| Formula | System | Functional | Remark | Gas-phase electronic part of the Gibbs energy barrier at 25 °C [kJ/mol] | Continuum solvation part of the Gibbs energy barrier at 25 °C [kJ/mol] | Zero-point part of the Gibbs energy barrier at 25 °C [kJ/mol] | Thermal enthalpy part of the Gibbs energy barrier at 25 °C [kJ/mol] | Entropic (-TΔS) part of the Gibbs energy barrier at 25 °C [kJ/mol] |
|---|---|---|---|---|---|---|---|---|
| HF attack on Si(OH)3-OB(OH)3⁻, a cluster representing borosilicate glass, with Si–O bond breaking in aqueous medium | associative pathway, 3 additional explicit waters, etchant concentration 1 mol/L | ωB97M-V/SMD//B3LYP-D4 | this method missed its lab check | 78.7 | -13.4 | -8.2 | -2.1 | 5.0 |
| the aqueous cleavage of the In-N bond of [In(OH)3-NH2]⁻ (a cluster model of InN in an alkali) by HF2⁻ | 3 further explicit waters, etchant at 1 mol/L, a path on which the metal first binds the new group | ωB97M-V/SMD//B3LYP-D4 | this method missed its lab check; continuum solvation is poor at so high a charge; the metal has fewer neighbors than in many solids, so may react far more easily than its film; the metal may hold too few waters; ωB97M-V's barriers on metals are below measured ones | 32.0 | -0.5 | -2.0 | -1.0 | 1.1 |
| aqueous Ti–N bond scission via acid hydrolysis with H3O⁺ in a Ti(OH)3-NHTi(OH)3 cluster representing the oxidized surface of titanium nitride | hydrolysis in 1 M etchant with 3 extra explicit solvent waters | ωB97M-V/SMD//B3LYP-D4 | this method missed its lab check; the metal has fewer neighbors than in many solids, so may react far more easily than its film; the metal may hold too few waters; ωB97M-V's barriers on metals are below measured ones; forms with a further bridge, which can be much lower, were left out | 43.2 | -0.5 | -11.8 | 5.3 | -11.8 |
| aqueous reaction in which H2O2 oxidizes GeH3-H at its Ge–H bond | one-step oxidation, [etchant] = 1 M, 3 extra explicit H2O | ωB97M-V/SMD//B3LYP-D4 | this method missed its lab check; B3LYP-D4 and ωB97M-V disagree, so the saddle may be misplaced; probably too high, as this functional overestimates saddles with a long O-O bond; ωB97M-V's barriers for Ge and SiGe are far above those from measured etch rates | 106.0 | 37.0 | -8.7 | 1.4 | 34.4 |
| H3PO4-assisted hydrolysis of the Si–O bond in Si(CH3)2(OH)-OSi(OH)3 (a low-k organosilicate cluster model) in aqueous solution | associative pathway, 3 additional explicit waters, etchant concentration 1 mol/L | ωB97M-V/SMD//B3LYP-D4 | this method missed its lab check | -13.3 | 35.8 | 16.0 | -3.9 | 65.7 |
| hydrolysis of the Si–Sn bond in the SiGeSn cluster model SiH3-SnH3 by H2O in aqueous solution | model with 3 extra explicit waters, reacting directly in pure water without forming an adduct | ωB97M-V/SMD//B3LYP-D4 | this method missed its lab check | 207.5 | -156.9 | -6.7 | 1.9 | 30.6 |
| the aqueous cleavage of the Si-O bond of Si(OH)3-OB(OH)2 (a cluster model of borosilicate glass) by OH⁻ | 3 further explicit waters, etchant at 1 mol/L, associative path | ωB97M-V/SMD//B3LYP-D4 | this method missed its lab check | 91.4 | -31.0 | -7.7 | -2.3 | 6.1 |
| F⁻-induced Si–O bond scission in the SiO2 model cluster Si(OH)3-OSi(OH)F2 in water | associative pathway, 3 additional explicit waters, etchant concentration 1 mol/L | ωB97M-V/SMD//B3LYP-D4 | this method missed its lab check | 16.0 | 15.7 | 3.0 | -2.2 | 4.7 |
| aqueous cleavage of the Ge-H bond of GeH(GeH3)2-H (a cluster model of germanium) by HO2⁻ (keeping its O-O bond) | direct reaction in 1 M etchant without forming an adduct, 3 extra explicit solvent waters | ωB97M-V/SMD//B3LYP-D4 | this method missed its lab check; ωB97M-V's barriers for Ge and SiGe are far above those from measured etch rates | 22.3 | 63.7 | -5.8 | 0.6 | 51.7 |
| the aqueous cleavage of the Si-H bond of SiF3-H by F⁻ | 3 further explicit waters, etchant at 1 mol/L, associative path | ωB97M-V/SMD//B3LYP-D4 | this method missed its lab check | 148.0 | -77.7 | -5.4 | -8.6 | 19.9 |
| hydrolysis of the Si–O bond in the SiO2 cluster model Si(OH)3-OSi(OH)3 by H2O in aqueous solution | 3 additional explicit water molecules, pure water, associative mechanism | ωB97M-V/SMD//B3LYP-D4 | this method missed its lab check | -15.9 | 29.7 | 14.8 | -7.1 | 60.5 |
| aqueous-phase oxidation of SiH2(OH)-GeH3 (a cluster representing SiGe) at the Si-Ge bond by the HO2⁻ ion | stepwise oxidation mechanism, 3 additional explicit waters, etchant concentration 1 mol/L | ωB97M-V/SMD//B3LYP-D4 | this method missed its lab check; ωB97M-V's barriers for Ge and SiGe are far above those from measured etch rates | 13.6 | 13.3 | 0.9 | -3.4 | 9.0 |
| hydrolytic cleavage of the Si–Cl bond in Si(OH)3-Cl in liquid water | 3 additional explicit water molecules, pure water, associative mechanism | ωB97M-V/SMD//B3LYP-D4 | this method missed its lab check | -0.1 | -17.3 | 11.3 | -1.9 | 47.2 |
| the aqueous cleavage of the Si-O bond of SiF3-OSi(OH)2F (a cluster model of SiO2) by HF2⁻ | 3 further explicit waters, etchant at 1 mol/L, associative path | ωB97M-V/SMD//B3LYP-D4 | this method missed its lab check | 108.4 | -89.9 | -1.5 | -2.3 | 5.7 |
| Si-N cleavage by F⁻(aq) + NH4⁺(aq) in Si(OH)3-NH2 (SiN cluster model) | reactants plus 3 explicit H2O, preformed etchant complex conc. 1 M, associative mechanism | ωB97M-V/SMD//B3LYP-D4 | this method missed its lab check; ωB97M-V's Si-N barriers are far below those from measured etch rates | -29.5 | -1.2 | 17.4 | -3.0 | 57.1 |
| cleavage of the Si-Si bond in the Si model cluster Si(SiH3)2(OH)-SiH3 by HO2⁻ in aqueous solution with retention of the anion's O-O bond | associative pathway, 3 additional explicit waters, etchant concentration 1 mol/L | ωB97M-V/SMD//B3LYP-D4 | this method missed its lab check | 32.8 | 10.3 | -3.3 | -3.0 | 8.6 |
| hydrolysis of the Zr–O bond in the ZrO2 cluster model Zr(OH)2F-OZr(OH)3 by H2O in aqueous solution | microsolvated by 3 additional waters, hydrolysis in pure water | ωB97M-V/SMD//B3LYP-D4 | this method missed its lab check; the metal has fewer neighbors than in many solids, so may react far more easily than its film; the metal may hold too few waters; ωB97M-V's barriers on metals are below measured ones; forms with a further bridge, which can be much lower, were left out | 49.9 | 4.0 | -1.0 | -4.4 | 8.5 |
| aqueous cleavage of the Zn-O bond of Zn(OH)(H2O)2-OZn(OH)(H2O)2 (a cluster model of an oxide of In, Ga, Zn or Sn, such as IGZO or ITO) by HF with H3O⁺ | route starting with metal binding of the new group, in 1 M pre-associated etchant with 3 extra explicit solvent waters | ωB97M-V/SMD//B3LYP-D4 | this method missed its lab check; the metal has fewer neighbors than in many solids, so may react far more easily than its film; the metal may hold too few waters; ωB97M-V's barriers on metals are below measured ones; forms with a further bridge, which can be much lower, were left out | -6.8 | 32.6 | -0.4 | -1.3 | 2.9 |
| the aqueous cleavage of the Si-N bond of Si(NHSiH3)(OH)2-NHSiH3 (a cluster model of silicon nitride) by HF | 3 further explicit waters, etchant at 1 mol/L, associative path | ωB97M-V/SMD//B3LYP-D4 | this method missed its lab check; another path, with a much lower barrier, may be taken instead; ωB97M-V's Si-N barriers are far below those from measured etch rates | -24.6 | 9.3 | 14.0 | -0.9 | 54.5 |
| aqueous cleavage of the Si-B bond of SiH2(OH)-BH3⁻ (a cluster model of boron-doped silicon) by HF2⁻ | direct reaction in 1 M etchant without forming an adduct, 3 extra explicit solvent waters | ωB97M-V/SMD//B3LYP-D4 | this method missed its lab check; continuum solvation is poor at so high a charge | 288.8 | -232.2 | 11.3 | -2.4 | 51.7 |
| the aqueous cleavage of the Ga-N bond of [Ga(OH)3-NH2]⁻ (a cluster model of GaN in an alkali) by HF | 3 further explicit waters, etchant at 1 mol/L, a path on which the metal first binds the new group | ωB97M-V/SMD//B3LYP-D4 | this method missed its lab check; the metal has fewer neighbors than in many solids, so may react far more easily than its film; the metal may hold too few waters; ωB97M-V's barriers on metals are below measured ones | 44.0 | -10.8 | -8.5 | 2.9 | -9.4 |
| oxidation by aqueous H2O2 of the Si–Si bond in silicon modeled as a Si(SiH3)(OH)F–SiH3 cluster | stepwise oxidation mechanism, 3 additional explicit waters, etchant concentration 1 mol/L | ωB97M-V/SMD//B3LYP-D4 | this method missed its lab check | -15.1 | 46.7 | 2.9 | -3.7 | 60.6 |
| Ga-O bond breaking by HCl(aq) in Ga2O3 modeled as a Ga(OH)2(H2O)-OGa(OH)2(H2O) cluster | route starting with metal binding of the new group, in 1 M pre-associated etchant with 3 extra explicit solvent waters | ωB97M-V/SMD//B3LYP-D4 | this method missed its lab check; the metal has fewer neighbors than in many solids, so may react far more easily than its film; the metal may hold too few waters; ωB97M-V's barriers on metals are below measured ones; forms with a further bridge, which can be much lower, were left out | 62.7 | -37.8 | -0.4 | -2.2 | 4.0 |
| aqueous cleavage of the Si-O bond of SiF3-OSO2OH (a cluster model of SiO2 in sulfuric acid) by water | 3 additional explicit water molecules, pure water, associative mechanism | ωB97M-V/SMD//B3LYP-D4 | this method missed its lab check | 79.0 | -61.6 | -3.0 | -1.5 | 3.0 |